Simulation summary

monolayer of In2SeTe2 adopting the α-In2Se3 structure, layer sequence Te–In–Te–In–Se from top to bottom, polar form = fourfold metal below, reversed form = fourfold metal above, evaluated at the polar form's lattice
functional: PBEsol with spin-orbit coupling
remark: not checked against measurements
E_VBM(Γ) − E_vac (top side): -4.293 eV
conduction band minimum at Γ relative to the top vacuum level: -3.905 eV